[rev-vdW-DF2] CH₂NH/Ru(101̄1): ΔE_ZPE,ads = 0.01 eV, net QTAIM charge on the adsorbate = -0.54 e, adsorbate-induced work function change, one adsorbate per 0.93 nm² = -0.64 eV, wavenumber of the stiffest harmonic adsorbate mode = 3349 cm^-1
[rev-vdW-DF2] Mo(PF₃)₆/Mo(110): ΔE_ZPE,ads = 0.02 eV, net QTAIM charge on the adsorbate = -0.16 e, adsorbate-induced work function change, one adsorbate per 1.75 nm² = -0.16 eV, wavenumber of the stiffest harmonic adsorbate mode = 909 cm^-1
[rev-vdW-DF2] CH₃NCH₂/Ir(111): ΔE_ZPE,ads = 0.07 eV, net QTAIM charge on the adsorbate = -0.27 e, adsorbate-induced work function change, one adsorbate per 1.03 nm² = -0.82 eV, wavenumber of the stiffest harmonic adsorbate mode = 2988 cm^-1